DFT results

crystal, system, theory, result
*HCOOH + *Br → *HCOO + *HBr on Mo(321), -, rev-vdW-DF2, transition-state O–H bond length for the bond being broken 4.14 Å; length of the forming H-Br bond in the transition state 1.45 Å; magnitude of the imaginary frequency at the transition state in the rigid-slab approximation 111 cm⁻¹; net charge on the adsorbate at the saddle point (Bader partitioning) -0.70 e; E_ZPE(TS) − E_ZPE(IS) -0.11 eV
H transfer from HCOOH* to iPr-amd* to form HiPr-amd* and HCOO* on Cu(111), "HiPr-amd: N,N'-diisopropylacetamidine, iPr-amd: N,N'-diisopropylacetamidinate", rev-vdW-DF2, transition-state O–H bond length for the bond being broken 1.18 Å; length of the forming N-H bond in the transition state 1.39 Å; magnitude of the imaginary frequency at the transition state in the rigid-slab approximation 738 cm⁻¹; net charge on the adsorbate at the saddle point (Bader partitioning) -0.57 e; E_ZPE(TS) − E_ZPE(IS) -0.08 eV